DFT results

amorphous InGaZnO4 (a-InGaZnO4), Ga atom (bonded to 4 O; to 5 O without the defect; 2.24 Å from the defect) at an O vacancy holding one H (charge -1; as H on metal; the missing O was bonded to 1 In, 2 Ga and 1 Zn; nearest metals Ga at 2.0 Å, Zn at 2.0 Å, Ga at 2.2 Å, In at 2.4 Å and Zn at 3.3 Å); r²SCAN (remark: such values missed their lab check; a learned potential made the glass; it may ionize in a larger cell; metals trap two of the electrons, and in HSE06 such forms are almost never as stable as charge +1); quadrupole coupling C_Q of ⁷¹Ga 18.6 MHz; field-gradient asymmetry η 0.48